Compound & Symmetry & System & Theory & Result \\
\hline
K3Co2H9 & R3m, no. 160 & spin-restricted & DFT-r2SCAN & calculated density 2.28 g/cc; E_coh per atom 2.59 eV atom⁻¹ \\
CrTcI7 & P4_2/m, no. 84 & - & r2SCAN+rVV10 & spin polarisation of the current along its most favourable direction 0.0 %; max. AM spin splitting 0.00 eV; average AM spin splitting 0.000 eV; E(lowest non-altermagnetic order) − E(lowest altermagnetic order) -2.4 meV per magnetic atom \\
Li3Ba3Pb2Bi & P-6m2, no. 187 & spin-restricted & DFT-r2SCAN & calculated density 5.85 g/cc; E_coh per atom 2.81 eV atom⁻¹; D(EF) 0.05 per eV per atom \\
BaYb2NiO5 & Immm, no. 71 & - & DFT-HSE06 & computed direct band gap 3.66 eV; calculated density 8.66 g/cc \\